DFT-LDA gives a neutral missing phosphorus atom (site 2 of 4) in GaAlP₂ in P1, no. 1 (32-atom cell, from the pure elements) (remark: doubtful: it includes the strain energy of another functional's geometry) a defect formation enthalpy ΔH_f of 3.90 eV.
PET-OMat-S (machine-learned potential) gives a neutral lithium interstitial defect in WMoSe₃Te in P3m1, no. 156 (24-atom cell, from the pure elements) (remark: doubtful: it includes the strain energy of another functional's geometry) a defect formation enthalpy ΔH_f of -0.26 eV.